Simulation summary

Ru(hfac)2(CO)2 adsorbed on Ru(0001), hfac: hexafluoroacetylacetonate
functional: rev-vdW-DF2
minimum bond length from adsorbed-species oxygen to surface ruthenium: 2.04 Å
minimum bond length from adsorbed-species carbon to surface ruthenium: 2.17 Å
maximum Ru-C bond length within the adsorbate: 1.87 Å
maximum C-O bond length within the adsorbate: 1.42 Å
maximum Ru-O bond length within the adsorbate: 2.19 Å
maximum C–C bond distance in the adsorbate: 1.55 Å